When CdNa₂S₂Se₂Sn (C2, no. 5) is calculated with hybrid DFT (HSE06) (remark: doubtful: it includes the strain energy of another functional's geometry), the energy of mixing from Na2CdSnS4 and Na2CdSnSe4 in the I-4 structure is 3.121 meV/atom.

We ran hybrid DFT (HSE06) on Na2CdSnSeS3 (P1) (remark: doubtful: it includes the strain energy of another functional's geometry) and found that its energy of mixing from Na2CdSnS4 and Na2CdSnSe4 in the I-4 structure is 1.450 meV/atom.